First-principles data

When the reaction SiHN(CH3)2* → SiN(CH3)2* + H* on Mo/Si-terminated tetragonal MoSi2(110) is calculated with rev-vdW-DF2 (remark: this method missed its lab check), the activation barrier relative to the adsorbed reactant is 0.12 eV.

When the reaction Si3H8* → SiH3SiHSiH3* + H* on Si-terminated IrSi(011) (axes b < a < c) precovered with 4.4 PF3 per nm² (A = 1.57 nm²) is calculated with RPBE//rev-vdW-DF2 (remark: the reactant is unbound in this method, so this means little), the activation barrier relative to the adsorbed reactant is 2.43 eV.

We ran RPBE//rev-vdW-DF2 on chlorine transfer to the surface (Ti(CH₃)Cl₃* → Ti(CH₃)Cl₂* + Cl*) on Si-terminated C54-TiSi₂(111) with an initial Ti adatom density of 17.6 nm⁻² (A = 1.36 nm²) (remark: the program warned about an electronic state; it may split as it lands) and found that its activation barrier relative to the adsorbed reactant is 0.06 eV.

When the reaction Al(CH3CH(CH2)CH3)Cl2* → AlCl2* + CH3CH(CH2)CH3* on Al-terminated Ni2Al3(10-11) is calculated with optB88-vdW//rev-vdW-DF2 (remark: the same calculation in rev-vdW-DF2 missed its lab check), the activation barrier relative to the adsorbed reactant is 1.10 eV and the transition-state energy relative to the gas-phase reactant is -1.53 eV.